- N dangling bond (backed by two Si) near the interface of Si3N4 on the polar faces of Al0.25Ga0.75N, 4.8 Å into the amorphous Si3N4 from interface 2, the N face, (000-1), of Al0.25Ga0.75N against Si3N4, total charge 0, reaction: N-H → bare N + H on a nearby anion: HSE06 (remark: one path at one site in one model; not checked against measurements) energy of the initial state relative to the neutral passivated site alone 0.26 eV, energy of the transition state relative to the neutral passivated site alone 0.45 eV, energy of the final state relative to the neutral passivated site alone 0.07 eV